Simulation summary

Calculations on the Au-Sb pair (Au$_{\mathrm{Si}}$–Sb$_{\mathrm{Si}}$) in diamond cubic Si (space group Fd-3m, no. 227) (charge +1, spin 1/2, about Cs symmetry, nucleus: Si with 4 Si at 2.35 to 2.37 Å, 7.81 Å from the atom with the most spin, mean of 2 alike) with DD-PBE0 on HSE06 geometries (remark: the ground state is unsure; the isotropic part lacks core polarization) yield an isotropic ²⁹Si hyperfine parameter A$_{iso}$ of -9.10 MHz and an axial component b of the ²⁹Si hyperfine tensor (A∥ = a + 2b) of -2.26 MHz. With DD-r2SCAN, we obtain for Zn on Sn's site in rutile SnO2 (space group P42/mnm) (net spin 1 μB at charge -1 and 0 μB at charge -2) a (-/2-) double acceptor level above the valence band of 1.92 eV and a (-/2-) double acceptor level below the conduction band of 2.07 eV. Calculations on a shorted capacitor of polar (Pca21) Hf0.5Zr0.5O2 (001) between Ti-ended TiN(111) electrodes (8 cation planes thick, ordered alloy, rock-salt TiN strained to fit the film, abrupt single-domain model, polarization counted from cubic fluorite, with Y in place of all the outermost cations and 1/2 O removed for each outermost cation at its top interface, polarized away from the top interface, at the interface that the polarization points toward) with r2SCAN+rVV10 (remark: not checked against measurements; the film became distorted at an interface; the film reconstructed here) yield a vertical distance between the outermost film cations and the electrode's surface plane of 2.65 Å, a first-layer buckling of the electrode of 0.17 Å, a σ$_{Bader}$ (electrode half next to the interface) of 5.91 e/nm², a Bader atomic charge averaged over the film's outermost O atoms of -1.42 e and a greatest out-of-plane protrusion of the film's O atoms past its interfacial cation layer of 1.56 Å. With rev-vdW-DF2, we obtain for the surface reaction MoBr$_4$(ad) → MoBr$_3$(ad) + Br(ad) on the Si termination of tetragonal MoSi$_2$(112) in the presence of preadsorbed Si (16.9 atoms per nm²) (slab cell with a surface area of 1.24 nm²) (remark: this method missed its lab check on clean surfaces' barriers; the surface itself rearranges; the layer rearranges into a lower form than its reference; an adsorbed state may be short-lived; the layer has a lower arrangement that the search missed; the saddle has no imaginary mode on a rigid slab; counts from the reactant's rearranged layer) a transition-state energy relative to the adsorbed reactant of 0.21 eV. With harmonic transition-state theory on r2SCAN+rVV10//rev-vdW-DF2, we obtain for bond cleavage in MoP(PF$_3$)* yielding Mo(PF$_3$)* and P* on the Mo/N-terminated (001) facet of β-phase Mo$_2$N (remark: the same calculation in rev-vdW-DF2 missed its lab check on barriers; the saddle has no imaginary mode on a rigid slab; the barrier may be too low, as DFT didn't follow the whole path) a log10 of the forward rate constant in s⁻¹ at 200 °C of 2.0, a log10 of the forward rate constant in s⁻¹ at 300 °C of 3.9, a log10 of the forward rate constant in s⁻¹ at 400 °C of 5.2 and a log10(k$_{rev}$/s⁻¹) at 300 °C, per site at unit coverages of 5.3. Calculations on an O atom (bonded to 1 Ga and 2 Zn; 3.06 Å from the defect) at interstitial H (charge -1; as a hydroxyl; nearest metals Ga at 2.4 Å, Ga at 2.4 Å, Zn at 2.6 Å, Ga at 3.2 Å and Ga at 3.3 Å) in amorphous InGaZnO4 (cooled at 3 K/ps) with r2SCAN (remark: such values missed their lab check; a learned potential made the glass; it may ionize in a larger cell; metals trap two of the electrons, and in HSE06 such forms are almost never as stable as charge +1) yield an oxygen-17 quadrupolar coupling C_Q of -5.91 MHz and an EFG asymmetry parameter η of 0.74. Calculations on the Ca-Cl pair (Ca$_{\mathrm{Ga}}$–Cl$_{\mathrm{O}}$) in β-Ga$_2$O$_3$ (space group C2/m, no. 12) (charge +1, spin 1/2, on the O site with 3 Ga at a mean 1.91 Å and the Ga site with 6 O at a mean 2.00 Å, about C1 symmetry, nucleus: Ca with 5 O at 2.11 to 2.36 Å and 1 Cl at 2.55 Å, part of the defect, 2.36 Å from the atom with the most spin) with DD-PBE0 on HSE06 geometries (remark: the isotropic part lacks core polarization) yield a ⁴³Ca Fermi-contact hyperfine constant of 2.36 MHz and an anisotropic ⁴³Ca hyperfine constant b (A∥ = a + 2b) of -0.21 MHz. With G0W0@ωB97X-D3(BJ)//ωB97X-D3(BJ), we obtain for gaseous P(SiMe3)Cl2 (name: dichloro(trimethylsilyl)phosphine) (remark: not checked against measurements) an ionization energy of occupied level 14, counted from the highest, degenerate levels grouped of 22.4 eV, an ionization energy of occupied level 15, counted from the highest, degenerate levels grouped of 23.3 eV, an ionization energy of occupied level 16, counted from the highest, degenerate levels grouped of 25.0 eV and an ionization energy of occupied level 17, counted from the highest, degenerate levels grouped of 26.1 eV. With HSE06, we obtain for a substitutional C impurity at the Zn site in cubic MgSe$_4$Zn$_3$ (space group P-43m, no. 215) (alloy with an ordered atomic arrangement) (remark: the host's gap may be too narrow) a (2+/+) double donor level above the valence band of 0.99 eV and a (2+/+) double donor level below the conduction band of 1.64 eV. With r2SCAN, we obtain for W occupying an interfacial Si site in the coincidence-matched Si-terminated CoSi$_2$(111)/Ru(0001) heterostructure (interfacial solute density of one atom per 0.86 nm², 7:13 surface cells in coincidence at 5.2°, ruthenium layer strained by 2% and 2%) (remark: this method missed its lab check; an idealized interface, with no sites tried inside the Ru; the conductor would break within itself first) a Rice-Wang change in work of separation per solute atom, solute on the CoSi$_2$ fracture surface (negative if embrittling) of -0.34 eV and a W$_{sep}$(segregated) − W$_{sep}$(clean) per unit area, solute on the CoSi$_2$ fracture surface of -0.06 J m⁻². With HSE06 on r2SCAN geometries, we obtain for SnO2 (P42/mnm) with I on 2.08% of the O sites (1.1×10²¹ cm⁻³) (periodic array of neutral dopants, at the undoped r2SCAN lattice, site symmetry m, no spin-orbit coupling) (remark: this method missed its lab check; another form is close in energy, and other methods may prefer it) a calculated E$_g$(charged) − E$_g$(neutral) for the undoped host with as many extra electrons in jellium of -0.113 eV, an increase in the optical gap ΔE$_g$,opt (undoped host, equal electron density in jellium) of 1.437 eV, an optical effective mass for the same electron doping modelled by a uniform neutralising background instead of dopants of 0.377 m_e and an unscreened ω$_p$ of the jellium-compensated pristine host at equal electron concentration of 2.05 eV. Calculations on the first transition state in the aqueous cleavage of the Ge-O bond of Ge(OH)3-OGe(OH)3 (a cluster model of GeO2) by H3PO4 (2 further explicit waters, etchant at 1 mol/L, associative path; at this point: Ge-O forms) with ωB97M-V/SMD//B3LYP-D4 yield a Ge–O(leaving group) Wiberg bond index of 0.69, an intrinsic atomic orbital partial charge on the central germanium atom of 1.77 e, an IAO charge on the leaving O of -0.91 e and a forming-bond Ge–O Wiberg index of 0.13. Calculations on a loss peak (mostly the wag of CH2 bonded to C and three Mo) in the infrared difference spectrum (after less before, reacting groups only, field normal to the surface, 20 cm-1 line width) of the step Et* → CH2=CH2* + H* (earlier: Et is adsorbed alone) on bare (110)-oriented Mo (1.1 nm² per periodic cell) with r2SCAN+rVV10 (remark: such values missed their lab check in r2SCAN+rVV10; the product may have lower forms) yield a harmonic normal-mode frequency of 1195 1/cm. Calculations on gaseous SnH(NH2) (name: amidohydridotin) with binary-encounter-Bethe (BEB) theory on Hartree-Fock orbitals with an ωB97M-V threshold (remark: this method missed its lab check) yield a maximum total electron-impact ionization cross section of 7.46 Å². Calculations on the aqueous cleavage of the Si-Ge bond of SiH(GeH3)(OH)-GeH3 (a cluster model of SiGe) by HF with H3O⁺ (3 further explicit waters, etchant at 1 mol/L, its parts already together, an alternative to the lowest path found, associative path) with r2SCAN-D4/SMD//B3LYP-D4 (remark: this method missed its lab check; ωB97M-V's barriers for Ge and SiGe are far above those from measured etch rates) yield a ΔG‡(25 °C, largest rise from reactants or any earlier minimum) of 94.5 kJ mol⁻¹. Calculations on a substitutional Gd impurity at the Pb site in galena (PbS) (space group Fm-3m, no. 225) (Δμ$_i$ = 0 for all elements, relative to the elemental phases) with r2SCAN+rVV10 with HSE06 band edges (remark: the guest's 4f shell is frozen; not checked against measurements) yield a formation energy for E$_F$ in the middle of the band gap of -4.22 eV and a q minimizing the formation energy E$_f$(q) at E$_F$ = E$_g$/2 above the VBM of 1 e.